Crystal, Symmetry, Case, Theory, Remark, Result
SiC, "P63mc, no. 186", "triple Shockley fault with the (5,3) stacking sequence in Zhdanov's notation on (0001), 4H polytype, Zhdanov numbers counted towards the Si face", LDA on r²SCAN geometries, not checked against measurements, planar fault energy 15.1 mJ/m²
gas-phase ion-pair formation e⁻ + Hf(OiPr) → Hf⁺ + OiPr⁻ + e⁻, -, -, B2GP-PLYP-D3(BJ)//ωB97X-D3(BJ), not checked against measurements; an atom's spin-orbit lowering may be too small, thermochemical reaction threshold ΔE(0 K) 10.14 eV
step *Ru(acac)3 → *Ru(CH3C(O)CHC(CH2)O)(acac)2 + *H on the (0001) facet of ruthenium, -, acac: acetylacetonate, rev-vdW-DF2, -, "C-H separation at the saddle point for the dissociating bond 1.42 Å; magnitude of the TS imaginary frequency with the slab atoms held fixed 741 cm^-1; q_ads(TS), net Bader charge -1.12 e; ΔZPE‡ (forward) -0.13 eV"
aqueous reaction Si(OH)(CH3)2(OSi(OH)3) + H3PO4 → Si(OH)(CH3)2(OP(O)(OH)2) + Si(OH)4, -, "undissociated molecules at 1 mol/L in pure water, no explicit solvent", PBE0-D3(BJ)/SMD//B3LYP-D4, checked against only a few measurements, ΔG of reaction (25 °C) 0.1 kJ mol⁻¹
gas-phase dissociation CoMe(CO)4⁺ → CoMe(CO)3 + CO⁺, -, -, ωB97M-V//ωB97X-D3(BJ), not checked against measurements; the double hybrid and the other functionals disagree; a ground state's spin is unsure, energy change on dissociation at 0 K 7.94 eV
an adlayer of Me-amd on Rh(111), -, "1.01 nm² cell, Me-amd: N,N'-dimethylacetamidinate", RPBE//rev-vdW-DF2, not checked against measurements, "E_f/adsorbate (mean) at 1.0 per nm², gas references CH4, NH3 and H2 5.14 eV; E_f/adsorbate (mean) at 2.0 per nm², gas references CH4, NH3 and H2 5.27 eV; E_f/adsorbate (mean) at 3.0 per nm², gas references CH4, NH3 and H2 5.70 eV; E_f/adsorbate (mean) at 4.0 per nm², gas references CH4, NH3 and H2 6.49 eV"
Cl2 on hydroxylated α-Al2O3(0001) with 15.3 bridging OH per nm², -, "coverage 0.73 per nm², intact", r²SCAN+rVV10, -, net Bader charge of the adsorbate -0.17 e; adsorption-induced vacuum level shift 0.67 eV
beta-Si3N4, P63/m, "interstitial O, net spin 1 μB at charge -1 and 0 μB at charge -2", r²SCAN, one charge is never the lowest (negative U); one vibration describes it poorly; such values missed their lab check, "effective phonon energy ħΩ in charge state -1, along the -1/-2 configuration coordinate 37 meV; Huang–Rhys factor in charge state -2, starting from the geometry of charge state -1 47; effective phonon energy ħΩ in charge state -2, along the -1/-2 configuration coordinate 40 meV; emission linewidth at 0 K for electron capture by the -1 charge state 0.48 eV"
amorphous In-Zn-O with In:Zn = 1:3, -, "Zn atom (bonded to 4 O; 2.64 Å from the defect) at interstitial H (charge -1; as a hydroxyl; nearest metals Zn at 2.2 Å, Zn at 2.3 Å, Zn at 2.4 Å, Zn at 2.6 Å and In at 2.8 Å)", r²SCAN, "not checked against measurements; a learned potential made the glass; it may ionize in a larger cell; metals trap two of the electrons, and in HSE06 such forms are almost never as stable as charge +1; without the cell's charged background, about 0.2 eV higher per unit of positive charge; with the core hole its sign may differ", "initial-state contribution to the Zn 1s binding energy shift from the average over Zn atoms in the defect-free film 0.40 eV; Zn 1s binding energy shift in the initial-state approximation, relative to the same atom without the defect -0.19 eV"
tetragonal P4mm BaTiO3(001) ferroelectric capacitor with Pd(001) electrodes under short-circuit boundary conditions, -, "17 cation planes thick, ending in BaO, fcc Pd strained to fit the film, abrupt single-domain model", PBEsol on r²SCAN+rVV10 geometries, the same calculation in HSE06 missed its lab check, electron Schottky barrier height with polarization pointing away from the interface 1.04 eV; electron barrier height for polarization directed toward the interface 0.79 eV; p-type Schottky barrier with polarisation pointing away from the interface 0.78 eV; Φp (P pointing toward the interface) 1.03 eV
Si-doped tetragonal ZrO2 (P42/nmc) with 6.25% of the cation sites substituted, -, "clamped to the polar phase's (111) plane at +1% biaxial strain, in its own lowest orientation, one quasi-random Zr30Si2O64 cell", LDA, "the same calculation in r2SCAN+rVV10 missed its lab check; the polar phase is strongly distorted; the tetragonal cell is distorted, and is tetragonal only on average", relative energy (polar Pca2_1 film = 0) -39.5 meV per formula unit
the gas-phase dissociative electron attachment e⁻ + MoOF3 → MoOF2 + F⁻, -, -, CCSD(T)//ωB97X-D3(BJ), not checked against measurements; some of this molecule's thresholds have a large triples correction, thermochemical reaction threshold ΔE(0 K) 1.26 eV
interstitial oxygen impurity at the 61.9° asymmetrical (1 -5 5)/(-7 -1 1) boundary (Σ = 17) in CoSi2 (fluorite structure), -, "site ranked 1 of 77 from the most stable by a learned potential, 0.99 solute atoms per nm²", r²SCAN, may depend on the cell's size, minimum O-Si distance 1.73 Å; Voronoi atomic volume at the oxygen solute 12.4 Å³
a free-standing (101) film of 8 cation layers cut from polar orthorhombic (Pca21) HfO2, -, "polar axis c, with 3 HF taken up on each face per 36 Å² cell", r²SCAN+rVV10, not checked against measurements; it may have no barrier to the lower form; only metastable, mean bond length of F bound to 1 cation (at the polarization's negative face) 2.02 Å; mean Bader charge of F bound to 1 cation (at the polarization's negative face) -0.74 e; mean bond length ⟨d⟩ between FH and its 1 cation neighbour on the face with negative bound charge 2.2 Å; average Bader charge of FH coordinated to 1 cation on the negatively polarized surface -0.01 e; mean bond length of oxygen with 3 cation neighbours on the negatively polarised face 2.10 Å; average Bader charge of 3-fold cation-coordinated oxygen at the negatively polarized surface -1.31 e
2H-WS2, -, B(W), DD-RSH-CAM, -, "shortest B–S bond length, q = 0 1.89 Å; B dopant offset from the lattice site at q = 0 0.89 Å; shortest B–S bond length, q = -1 1.89 Å; B dopant offset from the lattice site at q = -1 0.88 Å; shortest B–S bond length, q = -2 1.89 Å; B dopant offset from the lattice site at q = -2 0.83 Å"
InGaZnO4 quenched into the amorphous state at 270 K ps⁻¹, -, "Zn atom (with a share of the trapped electrons; neighbours O at 2.00, 2.01, 2.14 and 2.15 Å; nearest metal In at 2.72 Å; 5.16 Å from the defect) at an O vacancy holding one H (charge -1; as H on metal; the missing O was bonded to 2 In and 2 Ga; nearest metals Ga at 2.1 Å, In at 2.4 Å, Ga at 2.4 Å, In at 2.8 Å and In at 3.2 Å)", r²SCAN, "a learned potential made the glass; it may ionize in a larger cell; metals trap two of the electrons, and in HSE06 such forms are almost never as stable as charge +1; includes a lasting rearrangement of the glass", ns(defect) − ns(no defect) within the same atom's sphere 0.05
CH3C(CH2)CH3 on the (111) surface of iridium, -, -, optB88-vdW//rev-vdW-DF2, the same calculation in rev-vdW-DF2 missed its lab check, adsorption energy ΔE_ads (exothermic negative) -1.28 eV; formation energy ΔEf with respect to gaseous CH4 and H2 1.98 eV
amorphous Ta2O5 with 4.7×10¹⁴ OH/cm², -, "tetrakis(ethylmethylamido)hafnium adsorbed, 1.27 nm² cell", transition-state theory on optB88-vdW//r²SCAN+rVV10, not checked against measurements; crowded by its periodic images; one patch of a glass that a learned potential made; the slab has a lower form, Arrhenius activation energy for molecular desorption (250 °C) 2.07 eV; decadic logarithm of the molecular desorption rate constant in s⁻¹ at 150 °C -2.4; decadic logarithm of the molecular desorption rate constant in s⁻¹ at 250 °C 2.4; decadic logarithm of the molecular desorption rate constant in s⁻¹ at 350 °C 5.5; decadic logarithm of the molecular desorption rate constant in s⁻¹ at 450 °C 7.8
"wurtzite GaN alloyed with Mg and Nb at 8.33% and 4.17% of the cation sites, respectively", -, "stress-free, one quasi-random Ga42Mg4Nb2N48 cell, single domain", r²SCAN+rVV10, not checked against measurements, "piezoelectric constant e33 0.94 C m⁻²; piezoelectric constant e31 -0.43 C m⁻²; piezoelectric constant e15 -0.29 C m⁻²; e31,f -0.70 C m⁻²"
CCO* → C2* + O* on Mo(110) precovered with 10.7 O/nm², -, 1.12 nm² cell, RPBE//rev-vdW-DF2, "not checked against measurements; the layer rearranges into a higher form than its reference, and a lower one may exist; the layer has a lower arrangement that the search missed", "energy change of the surface reaction, each species adsorbed on its own 0.67 eV"
"bare NiSi (010) substrate (Pnma axes, b < a, c)", -, "surface Si atom (bonded to 4 Ni and Si, and to Si of the adsorbate; 0.1 Å above the adsorbate-free surface's top heavy atom) beside reacted SiMe2Cl2 (split into C2H6ClSi (on Ni and Si) and Cl (on Si)), coverage 0.89 per nm²", r²SCAN+rVV10, "the thin slab distorts; the surface is metastable, as it has a lower form; other products may be lower", length of the shortest silicon–nickel bond 2.34 Å; length of the longest silicon–nickel bond 2.45 Å; Si-Si bond distance 2.46 Å; d(Si_surf–Si_ads) 2.34 Å
dissociation of PbF3 into PbF2 and F in the gas phase, -, -, B2GP-PLYP-D3(BJ)//ωB97X-D3(BJ), not checked against measurements, 0 K bond dissociation energy 1.28 eV
wurtzite ZnO, P63mc, "Cu on Zn's site next to a vacancy of Zn, charge -1, spin 1, about Cs symmetry, nucleus: O with 1 Cu at 1.91 Å and 3 Zn at 2.01 to 2.03 Å, 1.91 Å from the atom with the most spin, mean of 2 alike", HSE06, -, smallest-magnitude principal value of the ¹⁷O hyperfine tensor -7.72 MHz; ¹⁷O principal hyperfine coupling constant (middle by magnitude) -10.7 MHz; largest-magnitude principal value of the ¹⁷O hyperfine tensor -60.5 MHz; core-polarization contribution to the ¹⁷O isotropic hyperfine coupling constant 15.3 MHz
α-cristobalite SiO2(101) with 4.9 NH2 per nm², -, "band of the skeletal bend at N bonded to two C and Hf (mixed with the skeletal bend at Hf bonded to five N; the lower in wavenumber of 2 such; one mode per cell) at the reacting site after the step N-H* + Hf(NEtMe)4 → N-Hf(NEtMe)3* + HNEtMe, 1.6 nm² cell", r²SCAN+rVV10, "not checked against measurements; one of several forms of this termination; the product may have lower forms; less sure, as it couples to atoms that were held", surface-normal component of the infrared intensity per cell 9.0 km/mol